Calculated properties

trigonal MnCl2 [P-3m1] (lattice parameters set to TiCl2 values) was studied in LDA+U, where its largest single-site spin moment (m_max) equals 4.528 Bohr magnetons.
Within HSE03, Ga3PAsSb [Imm2] is found to have a calculated direct gap Eg,dir of 0.729 eV.